Computed values

tetragonal Ti-Nb-Mo-Al compound Ti$_4$NbMoAl$_2$ (space group I4/mmm) was studied in r2SCAN meta-GGA, where its G-modulus equals 51 GPa and its Young's modulus E equals 137 GPa. Within r2SCAN meta-GGA, tetragonal zirconium silicide Zr$_5$Si$_3$ (space group I4/mcm) is found to have a crystallographic density D$_x$ of 5.91 g/cc, a formation energy ΔE$_{cp}$ relative to the most competing phases of 68 meV atom⁻¹, a cohesive energy (E$_{coh}$) of 6.13 eV/atom and a N(E$_F$) of 0.49 per eV per atom. Measurements on Zr5Si3 (P63/mcm) find a density of 5.9 g/cm³. Within HSEsol, monoclinic Ba$_2$Se$_4$Si (space group P2$_1$/m) is found to have a computed minimum direct energy gap of 3.23 eV, a crystallographic density D$_x$ of 4.97 g/cc and a formation energy ΔE$_{cp}$ relative to the most competing phases of -83 meV atom⁻¹. Measurements on it find a density of 4.9 g/cm³ (monoclinic, calculated from X-ray cell). Within HSE06 hybrid DFT, monoclinic silver strontium gold oxide AgSr$_2$AuO$_4$ (space group C2/m) is found to have a computed minimum direct energy gap of 3.05 eV and a crystallographic density D$_x$ of 7.21 g/cc.